{"formula": "reaction of [WO2(C3H2O4)(OH)(H2O)]⁻ with C3H4O4 in water to give [WO2(C3H3O4)2(OH)]⁻ and H2O", "case": "ligand, in any protonation state: malonate", "xc": "r2SCAN-D4/SMD//B3LYP-D4 with no outer waters", "remark": "not checked against measurements, and ωB97M-V/SMD's mean absolute error on binding constants is 9.3 log units", "decimal logarithm of the equilibrium constant K at 25 °C": 0.2}
{"formula": "[Hf(C2H4NO2)(OH)5]2- + C2H5NO2 = [Hf(C2H4NO2)2(OH)4]2- + H2O (aqueous)", "case": "ligand, in any protonation state: glycinate", "xc": "ωB97M-V/SMD//B3LYP-D4 with 12 explicit outer waters", "remark": "not checked against measurements, and ωB97M-V/SMD's mean absolute error on binding constants is 2.5 log units", "decimal logarithm of the equilibrium constant K at 25 °C": -0.4, "standard reaction Gibbs energy at 25 °C [kJ mol⁻¹]": 2.2}
{"formula": "the aqueous equilibrium [Zr(OH)2(H2O)6]²⁺ + C6H6O ⇌ [Zr(C6H5O)(OH)(H2O)6]²⁺ + H2O", "case": "ligand, in any protonation state: phenolate", "xc": "r2SCAN-D4/SMD//B3LYP-D4 with 12 explicit outer waters", "remark": "not checked against measurements, and ωB97M-V/SMD's mean absolute error on binding constants is 2.5 log units", "decimal logarithm of the equilibrium constant K at 25 °C": 0.8}
{"formula": "reaction [Zr(OH)4(H2O)2] + C7H6O3 ⇌ [Zr(C7H5O3)(OH)3(H2O)2] + H2O in aqueous solution", "case": "ligand, in any protonation state: salicylate", "xc": "r2SCAN-D4/SMD//B3LYP-D4 with 12 explicit outer waters", "remark": "not checked against measurements, and ωB97M-V/SMD's mean absolute error on binding constants is 2.5 log units", "decimal logarithm of the equilibrium constant K at 25 °C": 5.5}
{"formula": "ligand substitution in aqueous medium ([Zr(OH)4(H2O)2] + C6H15NO3 ⇄ [Zr(C6H12NO3)(OH)(H2O)] + 4 H2O)", "case": "ligand, in any protonation state: triethanolamine", "xc": "ωB97M-V/SMD//B3LYP-D4 with no outer waters", "remark": "not checked against measurements, and ωB97M-V/SMD's mean absolute error on binding constants is 9.3 log units", "decimal logarithm of the equilibrium constant K at 25 °C": 7.3, "standard reaction Gibbs energy at 25 °C [kJ mol⁻¹]": -42.0}
{"formula": "reaction [Pt(OH)4(H2O)2] + CH3N5 ⇌ [Pt(CH3N5)(OH)4(H2O)] + H2O in aqueous solution", "case": "ligand, in any protonation state: 5-aminotetrazolate", "xc": "DLPNO-CCSD(T)/CBS//B3LYP-D4 plus ωB97M-V/SMD solvation with no outer waters", "remark": "not checked against measurements, and ωB97M-V/SMD's mean absolute error on binding constants is 9.3 log units", "decimal logarithm of the equilibrium constant K at 25 °C": 8.6}
{"formula": "reaction [Hf(OH)6]²⁻ + C2H4O3 ⇌ [Hf(C2H2O3)(OH)4]²⁻ + 2 H2O in aqueous solution", "case": "ligand, in any protonation state: glycolate", "xc": "LC-ωPBE-D3(BJ)/SMD//B3LYP-D4 with no outer waters", "remark": "not checked against measurements, and ωB97M-V/SMD's mean absolute error on binding constants is 9.3 log units", "decimal logarithm of the equilibrium constant K at 25 °C": 15.0}
{"formula": "[TiO(OH)4]2- + C6H6O = [TiO(C6H5O)(OH)3]2- + H2O (aqueous)", "case": "ligand, in any protonation state: phenolate", "xc": "ωB97M-V/SMD//B3LYP-D4 with 12 explicit outer waters plus a DLPNO-CCSD(T) correction found without them", "remark": "not checked against measurements, and ωB97M-V/SMD's mean absolute error on binding constants is 2.5 log units", "decimal logarithm of the equilibrium constant K at 25 °C": 2.1}